DFT results

At the rev-vdW-DF2 level, the band of the bend of OH bonded to Si (the lower in wavenumber of 2 such; 2 modes per cell) at the reacting site before the step Ta-O-H* + HfCl4 → Ta-O-HfCl3* + HCl (earlier: TaCl5 binds at O-H and loses Cl as HCl, then H2O replaces the grafted group's Cl with OH, releasing HCl (four times)) on α-cristobalite SiO2(101) surface with 4.9 single silanol groups per nm² (lateral cell size 1.6 nm²) (remark: such values missed their lab check in r2SCAN+rVV10) shows an intensity-weighted ⟨ν̃_harm⟩ of 991 1/cm.
According to r²SCAN+rVV10, the band of the antisymmetric C-H stretch of CH3 bonded to Al (4 modes per cell) at the reacting site after the step O-H* + AlMe3 → O-AlMe2* + CH4 on amorphous InGaZnO4 with 6.9 OH/nm² (lateral cell size 1.2 nm²) (remark: such values missed their lab check in r2SCAN+rVV10; one small patch, and a learned potential made the glass; the product may have lower forms) has an intensity-weighted ⟨ν̃_harm⟩ of 3060 1/cm, a band position with Morse anharmonic correction of 2931 1/cm and a harmonic frequency with H replaced by D of 2260 1/cm.
According to DFT (PBEsol), the band of the symmetric Si-C stretch of CH3 bonded to Si (mixed with the Al-O stretch of O bonded to three Al and Si; one mode per cell) at the reacting site after the step SiMe3Cl → SiMe3* + Cl* on bare α-Al2O3(0001) slab (lateral cell size 1.4 nm²) (remark: such values missed their lab check in r2SCAN+rVV10; other bonds also changed, which the equation doesn't show; the product may have lower forms; less sure, as it couples to atoms that were held) has a harmonic frequency of 617 1/cm.
At the rev-vdW-DF2 level, the band of the rock of SiH3 bonded to Si (mixed with the motion of the slab's own bonds; 2 modes per cell) at the reacting site after the step SiH3CH3(g) → SiH3* + CH3* (at two bonded surface atoms (bare Si and bare Si)) on otherwise H-saturated Si(110) surface (lateral cell size 1.3 nm²) (remark: the product may have lower forms) shows an intensity-weighted ⟨ν̃_harm⟩ of 511 1/cm.
At the DFT (PBEsol) level, the band of the bend of CH bonded to two C and two Mo (mixed with the C-C stretch of CH bonded to two C and two Mo; the 5th highest in wavenumber of 7 such; 2 modes per cell) at the reacting site after the step RuCp2 → Ru(C5H5)* + C5H5* on bare Mo(110) (1.1 nm² cell) (remark: such values missed their lab check in r2SCAN+rVV10; the product may have lower forms) shows an intensity-weighted ⟨ν̃_harm⟩ of 898 1/cm.
At the r²SCAN+rVV10 level, a loss peak (mostly the symmetric N-H stretch of NH2 bonded to Si) in the infrared difference spectrum (after less before, reacting groups only, field normal to the surface, 20 cm-1 line width) of the step N-H* + SiMe3(NMe2) → N-SiMe3* + HNMe2 on amorphous Si3N4 with 4.3 NH2/nm² and 4.3 NH/nm² (lateral cell size 1.2 nm²) (remark: such values missed their lab check in r2SCAN+rVV10; one small patch, and a learned potential made the glass; the product may have lower forms) shows a harmonic frequency of 3478 1/cm.
At the DFT (PBEsol) level, the band of the symmetric W-O stretch of O bonded to Mo and three W (one mode per cell) at the reacting site after the step MoO2Cl* → MoO2* + Cl* (earlier: MoO2Cl2 dissociates at its bond to Cl) on W(110) with no preadsorbed species (lateral cell size 1.1 nm²) (remark: such values missed their lab check in r2SCAN+rVV10; other bonds also changed, which the equation doesn't show; the product may have lower forms) shows a harmonic frequency of 478 1/cm.
According to DFT (PBEsol), the band of the bend of OH bonded to Ti (mixed with the Ti-O stretch of OH bonded to Ti; the 2nd highest in wavenumber of 4 such; 2 modes per cell) on hydroxylated anatase TiO2(001) with 4.7 terminal OH groups per nm² (lateral cell size 1.3 nm²) (remark: such values missed their lab check in r2SCAN+rVV10; the real surface's full reconstruction is left out) has an intensity-weighted ⟨ν̃_harm⟩ of 934 1/cm.